First-principles data

According to r2SCAN+rVV10, arsenopyrite-type OsAsS has a formation energy per atom of -0.5 eV atom⁻¹.
At the r2SCAN+U level, KNa2BaFeTi3Si4O18 (space group P1) (remark: without LO-TO splitting) shows a highest-frequency Γ mode without LO–TO splitting of 1060 cm⁻¹.
At the DFT-r2SCAN level, BaSr2UN4 (space group Fmm2) shows a highest principal lattice thermal conductivity (LTC) at 300 K from an r2SCAN phonon BTE calculation of 5.66 W/(m·K).
At the DFT-r2SCAN level, FeCo3Ni3 (space group P63/m) shows a crystallographic density Dx of 9.05 g/cm³, an E_compound − E_competing phases of 30 meV/atom, a cohesion energy of 4.74 eV atom⁻¹ and an electronic DOS g(EF) of 0.58 per eV per atom.